DFT results

formula	space group	system	theory	remark	net spin moment of the cell [μB]	largest spin moment on one atom [μB]
scheelite-type YVO4	I41/a	La substituting for V, 1 in 4	DFT (PBEsol)	-	2	0.482
potassium vanadium chloride KVCl6	F-43m, #216	tungsten substitutional on vanadium, 1 out of 4	r²SCAN+rVV10	-	1	0.334
Mg2Cd4ZnSe7	R3m	neutral Mg vacancy (site 2 of 2), 42-atom cell	DFT (PBEsol)	doubtful: the moment doesn't fit the electron count, so bands are partly filled on this k-mesh	1.127	0.158
wolframite-type MgMoO4	P2/c	Zr substituting for Mo, 25% Zr	LDA+U	-	1.999	0.519